Calculated properties

PET-OMat-S (machine-learned potential) run on RuCuAl4 in P4/nmm, (100) surface, 8.3 Å film finished: surface energy σ = 1.2 J/m^2
PBEsol run on AcN in P63mc, (10-10) surface, 7.3 Å film finished: surface energy σ = 0.7 J/m^2
PBE run on tetragonal scheelite BiVO4, (001) slab, film thickness 11.6 Å (remark: doubtful: it includes the strain energy of another functional's geometry) finished: surface energy σ = 0.4 J/m^2
vdW-DF-cx run on HfZr2CN2 in Immm, No. 71, (001) slab, film thickness 14.7 Å (remark: doubtful: it includes the strain energy of another functional's geometry) finished: surface energy σ = 2.8 J/m^2
r2SCAN run on CdZn2S2Se in I-4m2, (100) surface, 4.0 Å film finished: surface energy σ = 0.4 J/m^2
PBE run on monoclinic Ga2S3 in Cc, No. 9, (010) slab, film thickness 13.1 Å finished: surface energy σ = 0.4 J/m^2
PW91 run on Ge3SSeTe in Cm, No. 8, (010) slab, film thickness 10.0 Å finished: surface energy σ = 0.2 J/m^2
PBE+D3 run on ordered Ga0.8Al0.2P in I-4, No. 82, (100) slab, film thickness 13.1 Å (remark: doubtful: it includes the strain energy of another functional's geometry) finished: surface energy σ = 1.3 J/m^2